DFT results

| formula | space group | case | theory | remark | result |
|---|---|---|---|---|---|
| reaction MoH2Cp2(g) + 4/3 (CH3)2NNH2(g) → Mo(s) + 2 cyclo[CH2CH2CH2CHCH](g) + 4/3 CH3NCH2(g) + 2/3 N2(g) | - | - | ωB97M-V with measured sublimation enthalpies | this method missed its lab check | enthalpy of reaction at 298 K -2.37 eV |
| H loss from cyclic CH(SiH3)CHCHCHCH* to cyclic CH(SiH2)CHCHCHCH* and adsorbed H on Si-terminated Mo3Si(110) | - | - | rev-vdW-DF2 | - | length of the breaking Si-H bond in the transition state 2.25 angstrom; ν‡ (magnitude of the imaginary frequency, fixed slab) 425 cm-1; transition-state net Bader charge of the adsorbate -1.04 e; ZPE correction to the forward barrier -0.07 eV |
| InGaZnO4 (amorphous, low density, 5.24 g/cm³) | - | Zn atom (bonded to 4 O at 1.89 to 2.14 Å), defect-free, quenched sample 6 | HSE06 on r²SCAN geometries | such values missed their lab check; a learned potential made the glass | QCC C_Q for Zn-67 27.1 MHz |
| fluorine interstitial defect in amorphous In-Ga-Zn oxide of metal composition In:Ga:Zn = 3:1:1 | - | mean over sites, Fermi level at the conduction band minimum, against ½F2 | DD-PBE0 | a learned potential made the glass; not checked against measurements | formation energy in charge state -1 -3.21 eV |
| ZrF(NH2) + F⁺ + 2e⁻ channel in the electron ionization of gas-phase ZrF2(NH2) | - | - | r²SCAN-D4//ωB97X-D3(BJ) | not checked against measurements; a ground state's spin is unsure | thermodynamic threshold energy at 0 K 24.53 eV |
| ZB gallium arsenide | - | N_i, charge -1 | DFT (PBEsol) | from a small supercell, whose images affect the defect strongly; rough, as it relaxed to another structure than r2SCAN's; that move may be an artifact of one k-point; rough, as its distortion may be an artifact of one k-point | d(N–As) to the closest As atom 1.86 angstrom; bond-stretching force constant k between N and its nearest As neighbor 16.2 eV/Å²; d(N–Ga) to the closest Ga atom 1.89 angstrom; bond-stretching force constant k between N and its nearest Ga neighbor 13.3 eV/Å²; distance between N and its 2nd closest neighboring Ga atom 1.92 angstrom; bond-stretching force constant between nitrogen and its 2nd closest gallium atom 12.6 eV/Å² |
| Cu(111) surface reaction between an adsorbed hfac ligand and CH3CH2OH* that produces H(hfac)* and CH3CH2O* | - | Hhfac: hexafluoroacetylacetone (enol), hfac: hexafluoroacetylacetonate | harmonic transition-state theory on rev-vdW-DF2 | this method missed its lab check on barriers | log₁₀(k_−1/s⁻¹), reverse step, per site with θ = 1 for each reacting adsorbate, T = 300 °C 10.5 |
| gaseous SiI(NMe2)3⁺ | - | doublet, cation of: tris(dimethylamino)iodosilane | ωB97X-D3(BJ) | - | zero-point energy correction 6.836 eV |
| Ge-O hydrolysis step in acidic wet etching of SiGe (modeled by the GeH2(SiH3)-OH cluster) with aqueous H3O⁺ | - | 3 further explicit waters, etchant at 1 mol/L, associative path | LC-ωPBE-D3(BJ)/SMD//B3LYP-D4 | this method missed its lab check; the change with temperature is unreliable | base-10 logarithm of the per-bond Eyring rate in s⁻¹ at 80 °C and an etchant concentration of 1 mol L⁻¹ 6.5; base-10 logarithm of the per-bond Eyring rate in s⁻¹ at 160 °C and an etchant concentration of 1 mol L⁻¹ 6.0 |
| a 4-atom In cluster on Al(111) | - | lowest heaped or upright form | r²SCAN+rVV10 | - | shortest intracluster In–In distance 3.05 angstrom; d_min to surface Al 2.77 angstrom; net spin magnetisation of the cluster by Hirshfeld partitioning 0.0 μ_B; adhesion energy relative to the free cluster frozen in its supported geometry (positive = bound) 5.34 eV |
| gaseous BF2Br | - | name: bromodifluoroborane | r²SCAN-D4//ωB97X-D3(BJ) | not checked against measurements; the ion is at best metastable | EA_adiab 0.22 eV; vertical electron detachment energy of the anion 1.89 eV |
| interstitial O in amorphous In-Ga oxide (In:Ga = 2:1) | - | charge -2, as an oxide ion, with O bonded to Ga at 1.95 Å, In at 2.14 Å, In at 2.19 Å, In at 2.32 Å | r2SCAN meta-GGA | a learned potential made the glass | wavenumber of the highest harmonic normal mode of the defect in a frozen host 576 cm-1; Bader charge on that O atom -1.33 e |
| gas-phase reaction Zn(NHMe)2 → Zn(NHMe) + NHMe | - | - | ωB97M-V//PBE0-D3(BJ) | not checked against measurements | BDE at 298 K 317.4 kJ mol⁻¹; reaction free energy at 298 K and 1 bar 266 kJ mol⁻¹; reaction free energy at 500 K and 1 bar 229 kJ mol⁻¹; reaction free energy at 700 K and 1 bar 192 kJ mol⁻¹ |
| 3-atom Ru cluster on β-Si3N4(10-10) with 4.5 NH2 and 4.5 NH per nm² | - | lowest form found, unreacted with the surface | r²SCAN+rVV10 | this method missed its lab check; may include a change of the surface itself; rests on an intact structure that is metastable against reacting with the surface | energy per atom to break the cluster up completely into isolated adatoms on the surface 1.66 eV; detachment energy of one atom to an isolated adatom 2.76 eV; energy per atom relative to the bulk metal 3.54 eV; binding energy per atom relative to free atoms (positive = bound) 3.13 eV |
| the gas-phase reaction GeMe3(Me-amd) → GeMe2(Me-amd) + Me | - | Me-amd: N,N'-dimethylacetamidinato | a collision-limit estimate on PBE0-D3(BJ) | not checked against measurements | common logarithm of an upper bound on the high-pressure-limit rate constant in s⁻¹ at 200 °C -16.7; common logarithm of an upper bound on the high-pressure-limit rate constant in s⁻¹ at 300 °C -10.5; common logarithm of an upper bound on the high-pressure-limit rate constant in s⁻¹ at 400 °C -6.1 |
| amorphous Ta2O5 surface bearing 4.7 OH groups per nm² | - | reaction O-H* + Hf(OiPr)4 → O-Hf(OiPr)3* + iPrOH (Hf(OiPr)4 = tetraisopropoxohafnium), 1.27 nm² cell, gas at 10 Pa | transition-state theory on r²SCAN+rVV10 | this method missed its lab check on sticking probabilities; an upper limit; no saddle was found; one patch of a glass that a learned potential made; the path is probably at a poor site; the slab has a lower form | log10 of the reactive sticking coefficient at 250 °C 0.0 |
| CaMgSi2O6 glass | - | reaction Mg-O + H2O → Mg-OH + H-O of one molecule with one Mg-O bond, at one 1.91 Å bond picked as typical, with the attacked Mg bonded to 4 O, and the leaving O to 1 Si, 1 Mg and 1 Ca at angles of 98° and 142° to the bond, at the transition state | r²SCAN+rVV10 | a learned potential made the glass; other bonds change too; the attacked bond doesn't fully break | imaginary frequency (rest of the glass fixed) 283 cm-1; Mg–O distance (attacked atom to leaving atom) 2.05 angstrom; Mg–O distance (attacked atom to the molecule's O) 2.07 angstrom; internuclear distance r from the transferred H to the O of the attacking molecule 1.74 angstrom; distance d(O–H) between the leaving and transferred atoms 1.00 angstrom |
| Ir(111), with a quarter layer of O in fcc hollows (2×2) | - | surface Ir atom (bonded to 9 Ir, and to Cl and Ta of the adsorbate; 1.2 Å below the adsorbate-free surface's top heavy atom) beside reacted TaCl5 (split into Cl4Ta (on Ir and O) and Cl (on Ir)), coverage 0.98 per nm² | r²SCAN+rVV10 | other products may be lower | d_min(Ir–Ir) 2.66 angstrom; maximum Ir–Ir bond length 2.79 angstrom; r(Ir_surf–Cl_ads) 2.43 angstrom; r(Ir_surf–Ta_ads) 3.06 angstrom |
| the gas-phase reaction YCp2I → YCp2 + I | - | - | r²SCAN-D4//PBE0-D3(BJ) | not checked against measurements | BDE at 298 K 395.8 kJ mol⁻¹ |
| wurtzite AlN(0001) film sandwiched between two Nb(110) electrodes under short-circuit boundary conditions | - | 8 cation planes thick, bcc Nb strained to fit the film, abrupt single-domain model | r²SCAN+rVV10 | not checked against measurements | film-center-to-bulk ratio of out-of-plane polarization 101 % |
| gallium antimonide | F-43m | anti-phase boundary on the (110) plane, under 3% tensile strain along the plane's normal, counting the work against that constant stress | HSE06 on r²SCAN geometries | not checked against measurements | fault energy per unit area 206 mJ/m² |
| Ni | Fm-3m | vanadium (V, which isn't a vacancy) on Ni's site | DFT (PBEsol) | the same calculation in RPBE missed its lab check | principal value of the isotropic elastic dipole tensor, P (positive = expansive) 1.8 eV |
| 4H-silicon carbide | P6_3mc | As_Si, 4H polytype, quasi-cubic (k) Si site, charge +1, no free-carrier scattering, 1e20 defects/cm³ | r²SCAN + T-matrix and Boltzmann transport | this method missed its lab check on dopants that give free carriers | average mass-only phonon-defect scattering rate at 2 THz 0.23 ns⁻¹; average mass-only phonon-defect scattering rate at 3 THz 1.4 ns⁻¹; average mass-only phonon-defect scattering rate at 4 THz 6.4 ns⁻¹; average mass-only phonon-defect scattering rate at 6 THz 120 ns⁻¹; average mass-only phonon-defect scattering rate at 8 THz 120 ns⁻¹; average mass-only phonon-defect scattering rate at 12 THz 54 ns⁻¹ |
| interfacial Sn in the Cu(111)/Ti-TiN(111) coincidence interface (Ti-terminated TiN) | - | substituting on the most open Cu site, one solute atom per 0.66 nm², matched at 4:3 surface cells, rotated by 30°, TiN strained by -2.4% and -2.4% | r2SCAN meta-GGA | not checked against measurements; an idealized interface, with no sites tried inside the TiN | solute segregation energy, referenced to a substitutional site in bulk Cu (negative values favour segregation) -0.28 eV |